Calculated properties

r2SCAN and r2SCAN+rVV10 run on ZnSr2SbAs [Cmc2_1, no. 36] finished: largest ωLO among the polar modes = 242 cm⁻¹
r2SCAN+U+rVV10 and HSE06 run on Mn3In2F8 [C2/m] finished: largest ωLO among the polar modes = 441 cm⁻¹
r²SCAN run on Mg2SeS [P-4m2] finished: largest ωLO among the polar modes = 394 cm⁻¹
r²SCAN run on cesium aluminate [Fd-3m, no. 227] finished: largest ωLO among the polar modes = 924 cm⁻¹
r2SCAN+U and HSE06 run on CrIn2F6 [P-1, no. 2] finished: largest ωLO among the polar modes = 599 cm⁻¹
r²SCAN run on Ca5As3F [I4/mcm, no. 140] finished: largest ωLO among the polar modes = 365 cm⁻¹
r2SCAN+U and HSE06 run on SrZnNiP2O8 [P-1, no. 2] finished: largest ωLO among the polar modes = 1182 cm⁻¹
r²SCAN run on beryllium selenide [P4_2/mnm, no. 136] finished: largest ωLO among the polar modes = 610 cm⁻¹
r2SCAN+U and HSE06 run on W2FeYO8 [P-1, no. 2] finished: largest ωLO among the polar modes = 907 cm⁻¹
r2SCAN and r2SCAN+rVV10 run on diselenium pentoxide [P2_1/c, no. 14] finished: largest ωLO among the polar modes = 1030 cm⁻¹
r2SCAN and r2SCAN+rVV10 run on Cs5SiP3 [Pnma] finished: largest ωLO among the polar modes = 527 cm⁻¹
r²SCAN run on dysprosium oxytelluride [I4/mmm, no. 139] finished: largest ωLO among the polar modes = 559 cm⁻¹
r2SCAN and HSE06 run on Al2CuSi2O7F2 [Pnma, no. 62] finished: largest ωLO among the polar modes = 1068 cm⁻¹
r²SCAN run on perovskite lanthanum yttrium oxide finished: largest ωLO among the polar modes = 612 cm⁻¹
r²SCAN run on zinc metagermanate [C2/c, no. 15] finished: largest ωLO among the polar modes = 864 cm⁻¹
r2SCAN and HSE06 run on Cu2TlO2 [Imma, no. 74] finished: largest ωLO among the polar modes = 665 cm⁻¹